Calculated properties

We ran DFT-r2SCAN on Ba3 N4 Sc2 (space group C2/c) and found that its volumetric mass density is 5.07 g/cm^3, its formation energy ΔEcp relative to the most competing phases is 147 meV atom⁻¹ and its E_coh is 4.87 eV/atom.

We ran DFT-r2SCAN on Cd1 Ce1 Cu4 (space group F-43m) and found that its volumetric mass density is 8.82 g/cm^3, its formation energy ΔEcp relative to the most competing phases is -1 meV atom⁻¹, its E_coh is 3.61 eV/atom and its electronic density of states at the Fermi level N(EF) is 0.64 per eV per atom.

We ran DFT-PBEsol on Rh3In5Te2 (space group I-43m) and found that its volumetric mass density is 9.16 g/cm^3, its formation energy ΔEcp relative to the most competing phases is 18 meV atom⁻¹ and its electronic density of states at the Fermi level N(EF) is 0.48 per eV per atom.

When N1 O3 Ti4 (space group Pm-3m) is calculated with DFT-r2SCAN, the volumetric mass density is 5.44 g/cm^3, the E_coh is 6.39 eV/atom and the electronic density of states at the Fermi level N(EF) is 0.575 per eV per atom.

When B4 Ta1 W3 (space group Pm) is calculated with DFT-r2SCAN, the volumetric mass density is 15.25 g/cm^3, the formation energy ΔEcp relative to the most competing phases is 21 meV atom⁻¹, the E_coh is 7.55 eV/atom and the electronic density of states at the Fermi level N(EF) is 0.36 per eV per atom.

When S3 Se2 Sn2 Sr3 (space group R-3m) is calculated with DFT-r2SCAN, the volumetric mass density is 4.50 g/cm^3, the formation energy ΔEcp relative to the most competing phases is 95 meV atom⁻¹ and the E_coh is 4.15 eV/atom.

We ran DFT-r2SCAN on Al1 Ba2 Bi1 O6 (space group R-3m) and found that its volumetric mass density is 7.07 g/cm^3, its formation energy ΔEcp relative to the most competing phases is 56 meV atom⁻¹ and its E_coh is 5.12 eV/atom.

When Cs1 Se3 Ta1 (space group Cmc2₁) is calculated with DFT-r2SCAN, the volumetric mass density is 5.75 g/cm^3, the formation energy ΔEcp relative to the most competing phases is -40 meV atom⁻¹ and the E_coh is 4.43 eV/atom.